Computed values

PdAgO2 (R-3m) by LDA (remark: doubtful: it includes the strain energy of another functional's geometry) → ΔE_f -0.5 eV per atom
C4Hf2MoV (Pmmm) by r²SCAN → ΔE_f -0.6 eV per atom
ScAu2Sn (P4/mmm) by PBEsol → ΔE_f -0.6 eV per atom
ordered Al0.5Ga0.5Te0.25Se0.5S0.25 (Pm) by rVV10 → ΔE_f -0.6 eV per atom
ordered Mo0.5W0.5TiSi2 (Pmm2) by SevenNet-l3i5 (machine-learned potential) → ΔE_f -0.4 eV per atom
ClLaOPbS (Pm) by HSE06 → ΔE_f -2.0 eV per atom
CsCaBN2 (I-4m2) by RPA@r²SCAN → ΔE_f -0.5 eV per atom
Cr4Te5Se3 (R3) by SevenNet-0 (machine-learned potential) → ΔE_f -0.3 eV per atom
Cd2Hg2SSe3 (Pm) by HSE06 → ΔE_f -0.5 eV per atom
C4Sc4Zr (I4/m) by LDA (remark: doubtful: it includes the strain energy of another functional's geometry) → ΔE_f -0.5 eV per atom
ordered Sr0.5Ca0.5Sn2Se3 (C2/m) by PBEsol → ΔE_f -1.0 eV per atom
Cd3Ni2Zr (P6/mmm) by PET-OMat-S (machine-learned potential) → ΔE_f 0.1 eV per atom